First-principles data

InPd2Ti2, (100) thin film, approximately 11 Å thick, indexed in the ordered unit cell, with Cu on the outermost Pd sites | PBEsol | spin polarisation of the electronic states near the Fermi level: 2.37 % | largest local magnetic moment (spin contribution): 0.814 μ_B
NiPtBa2 (#160), neutral Ba-site vacancy (V_Ba) (site 2 of 2), 28-site supercell | PBEsol | electronic density of states near the Fermi level (within about 0.4 eV): 0.849 states/eV per atom | spin polarisation of the electronic states near the Fermi level: -2.55 % | net μ_spin per cell: 2.291 μ_B | largest local magnetic moment (spin contribution): 0.270 μ_B
Ga2Fe5Si (#139), substitutional Sb on the Si site (Sb_Si), on 1 of 4 sublattice sites | PBEsol+DMFT | largest screened d-shell local moment in the paramagnetic phase: 2.240 μ_B | max. instantaneous d moment: 2.534 μ_B
In3La9C2 (#164), neutral C-site vacancy (V_C), 28-site supercell | r2SCAN | mean outward displacement of first-shell atoms from the defect site: 0.041 Å | maximum atomic displacement in the host lattice: 0.130 Å